Ba2SiSe4 (space group No. 11), silicon antisite on the selenium site (Si_Se), lattice site 2e (0.59, 0.25, 0.36), growth environment where the defect forms most readily by r2SCAN+rVV10 with HSE06 band edges → defect formation energy ΔH_D,q (q = +2, E_F = E_V) 1.07 eV, defect formation energy ΔH_D,q (q = +1, E_F = E_V) 1.57 eV, defect formation energy ΔH_D,q (q = 0, E_F = E_V) 2.92 eV, defect formation energy ΔH_D,q (q = -1, E_F = E_V) 4.77 eV, defect formation energy ΔH_D,q (q = -2, E_F = E_V) 7.28 eV
SrCa2BiN (space group No. 123), substitutional lanthanum impurity at the calcium site (La_Ca), in the growth environment that most promotes this defect by r2SCAN+rVV10 with HSE06 band edges → defect formation energy ΔH_D,q (q = +1, E_F = E_V) -0.58 eV, defect formation energy ΔH_D,q (q = 0, E_F = E_V) 0.24 eV
CdZn4Se5 (space group No. 160), hydrogen interstitial defect (H_i), in the growth environment that most promotes this defect by r2SCAN with HSE06 band edges → defect formation energy ΔH_D,q (q = +1, E_F = E_V) 0.90 eV, defect formation energy ΔH_D,q (q = 0, E_F = E_V) 2.75 eV, defect formation energy ΔH_D,q (q = -1, E_F = E_V) 3.55 eV
Ba2CaWO6 (space group No. 87), oxygen vacancy (V_O), lattice site 4e (0, 0, 0.27), growth environment where the defect forms most readily by r2SCAN with HSE06 band edges (remark: further charges may be stable) → defect formation energy ΔH_D,q (q = +2, E_F = E_V) -5.75 eV, defect formation energy ΔH_D,q (q = +1, E_F = E_V) -2.27 eV, defect formation energy ΔH_D,q (q = 0, E_F = E_V) 1.95 eV
Ga3AlP4 (space group No. 121), substitutional carbon impurity at the phosphorus site (C_P), in the growth environment that most promotes this defect by r2SCAN with HSE06 band edges → defect formation energy ΔH_D,q (q = 0, E_F = E_V) 2.32 eV, defect formation energy ΔH_D,q (q = -1, E_F = E_V) 2.39 eV
stannite CuZn2GaSe4 (space group No. 121), substitutional nitrogen impurity at the selenium site (N_Se), in the growth environment that most promotes this defect by r2SCAN with HSE06 band edges → defect formation energy ΔH_D,q (q = 0, E_F = E_V) 3.00 eV, defect formation energy ΔH_D,q (q = -1, E_F = E_V) 3.06 eV
Ge3Sb2O9 (space group P63/m), Sn on Sb's site, in the growth that favours it most by r2SCAN+rVV10 with HSE06 band edges → defect formation energy ΔH_D,q (q = +1, E_F = E_V) 0.87 eV, defect formation energy ΔH_D,q (q = 0, E_F = E_V) 1.90 eV, defect formation energy ΔH_D,q (q = -1, E_F = E_V) 3.72 eV
In3GaP4 (space group P-43m), Eu on In's site, in the growth that favours it most by r2SCAN with HSE06 band edges → defect formation energy ΔH_D,q (q = +1, E_F = E_V) 2.44 eV, defect formation energy ΔH_D,q (q = 0, E_F = E_V) 2.08 eV, defect formation energy ΔH_D,q (q = -1, E_F = E_V) 2.94 eV